First-principles data

At the DFT-r2SCAN level, Sc2CoRu (Fm-3m, cubic) shows an elastic constant (C11) of 216 GPa, an elastic constant (C12) of 65.3 GPa and an elastic constant (C44) of 52.1 GPa. According to DFT-r2SCAN, Y2Ni15Zn2 (R-3m) (remark: metallic, and in good metals electrons carry most of the heat) has a bulk over shear modulus of 2.20, a longitudinal sound speed of 5.70 km/s, a transverse sound speed of 3.03 km/s, a mean sound speed of 3.39 km/s, a Debye temperature of 435 K and a minimum lattice thermal conductivity of 1.2 W/(m K). According to DFT-r2SCAN, La8Ag2Zn (C2/m, monoclinic) has a mean Bader charge (La) of 0.65 e, a mean Bader charge (Ag) of -1.77 e and a mean Bader charge (Zn) of -1.67 e. At the r2SCAN+U level, Fe5O3F7 (C2, monoclinic) shows an energy above hull of 36 meV/atom and a density of 4.43 g/cm³. At the DFT-r2SCAN level, Na3PdRh3S8 (R-3m, rhombohedral) shows a nearest neighbours (Rh–S) of 2.39 Å, a nearest neighbours (Pd–S) of 2.41 Å and a nearest neighbours (Na–S) of 2.86 Å. At the DFT-r2SCAN level, MgMn2AuN (P4/mmm, tetragonal) shows a calculated band gap of 0.00 eV. At the DFT-r2SCAN level, WCr4Ir (F-43m, cubic) shows a field gradient Vzz (W) of -0.29 ×10²¹ V/m², a field gradient's asymmetry (W) of 0.00, a field gradient Vzz (Cr) of -2.07 ×10²¹ V/m², a field gradient's asymmetry (Cr) of 0.04, a quadrupole coupling size (Cr) of 7.51 MHz and a highest NQR line (Cr) of 3.76 MHz. According to r2SCAN+rVV10, Pa(HPO3)2 (P-3m1, trigonal) has a volume of 13.7 Å³ per atom. At the DFT-r2SCAN level, ordered TaW0.5Mo1.5 (Cmmm, orthorhombic) shows an electrons per atom (filled shells, Ta 5d) of 3.9, a band centre from the Fermi level (filled shells, Ta 5d) of -2.28 eV, an electrons per atom (filled shells, W 5d) of 4.8, a band centre from the Fermi level (filled shells, W 5d) of -2.62 eV, an electrons per atom (filled shells, Mo 4d) of 5.3 and a band centre from the Fermi level (filled shells, Mo 4d) of -2.32 eV. At the r2SCAN+U level, Bi17W3O34 (P1, triclinic) shows a mean Bader charge (Bi) of 1.93 e, a mean Bader charge (W) of 3.02 e and a mean Bader charge (O) of -1.23 e. At the DFT-r2SCAN level, PdPt6Ag (Amm2, orthorhombic) shows an interband ε2 (3 eV) of 11 and an interband ε2 (5 eV) of 5.3. At the r2SCAN+rVV10 level, HgGeS3 (P-1, triclinic) shows a field gradient Vzz (Ge) of 5.32 ×10²¹ V/m², a field gradient's asymmetry (Ge) of 0.45, a quadrupole coupling size (Ge) of 25.2 MHz and a highest NQR line (Ge) of 4.14 MHz. According to DFT-r2SCAN, Mg2Al3B10 (P6/mmm) has an absorption of a small sphere in water (400 to 700 nm) of 31 μm²/μm³ and an absorption of a small sphere in water (700 to 1350 nm) of 9.7 μm²/μm³. At the DFT-r2SCAN level, Pr2RuOsP2O2 (P-4m2, tetragonal) shows a states at Fermi level with spin-orbit coupling of 0.20 per eV per atom. According to DFT-r2SCAN, MoZn7 (Fm-3m, cubic) has an elastic constant (C11) of 157 GPa, an elastic constant (C12) of 98.8 GPa and an elastic constant (C44) of 75.6 GPa. At the DFT-r2SCAN level, TiIrPtZn (I-4m2, tetragonal) shows a colour CIELAB (L*) of 78, a colour CIELAB (a*) of 0.00, a colour CIELAB (b*) of 0.00 and a colour CIELAB (C*) of 0.00.